DFT results

tantalum disulfide, sheet, +1% in-plane biaxial strain by PET-OMat-S (machine-learned potential) → strain energy 2.815 meV per atom, mean in-plane 2D stress (positive = tensile) 1.383 N/m
Sm3InN (Pm-3m), +1.5% uniaxial strain along [001], other dimensions held by PET-OMat-S (machine-learned potential) → strain energy 2.605 meV per atom, axial stress under uniaxial loading (tensile positive) 2.223 GPa
SnCdSeTe (R3m), in the SnGeSeTe lattice by r²SCAN → average DOS within approximately ±0.2 eV of the Fermi level 0.078 states/eV per atom
MnCoAs (P4/nmm), +1% biaxial strain in the (001) plane by MACE-MPA-0 (machine-learned potential) → atomic volume 13.9 Å3/atom